DFT results

r2SCAN+D3(BJ) predicts that SrCdSn<sub>2</sub>O<sub>6</sub> [R3, #146] (remark: doubtful: it includes the strain energy of another functional's geometry) has a formation energy referenced to the R-3 phases of CdSnO<sub>3</sub> and SrSnO<sub>3</sub> of -1.206 meV per atom.

DFT-HSE06 gives ZrCu<sub>4</sub>ZnAl<sub>2</sub> [P4/mmm, #123] (remark: without LO-TO splitting) a highest phonon wavenumber at q = 0 (without LO–TO splitting) of 304 cm-1.

DFT-PBEsol predicts that VSnO<sub>2</sub> [R-3m, #166] has a mean density of states in a window of roughly ±0.2 eV centred on E<sub>F</sub> of 0.980 states/eV per atom, an average band velocity magnitude at E<sub>F</sub> of 2.099 10⁵ m/s, a spin polarisation in the vicinity of the Fermi level of 89.72 %, a C<sub>11</sub> of 145.6 GPa, a C<sub>12</sub> of 156.7 GPa and a C<sub>13</sub> of 82.82 GPa.

DFT-HSE06 predicts that Na2Ag2Cl3Br [P4/mmm] (remark: doubtful: it includes the strain energy of another functional's geometry) has a formation energy referenced to the Pm-3m phases of Na<sub>4</sub>Cl<sub>3</sub>Br and Ag<sub>4</sub>Cl<sub>3</sub>Br of 3.293 meV per atom.

DFT-PBEsol gives Y<sub>3</sub>Au<sub>2</sub>In [P4/mmm, #123] a ΔE<sub>f</sub> of -0.77 eV per atom.

DFT (LDA) gives Ni<sub>2</sub>CuIn<sub>4</sub> [I4/mmm, #139] a V/N of 16.6 Å3/atom.

G0W0+BSE predicts that TiSiO<sub>4</sub> [I-4, #82] has an E<sub>b</sub> (lowest direct exciton) of 2.297 eV, a spectral position of the lowest-energy bright exciton of 5.836 eV and a 589 nm refractive index with excitonic contributions included of 1.606.

revTPSS gives HfGeO<sub>4</sub> [I-4m2, #119] a calculated lowest direct bandgap of 3.623 eV.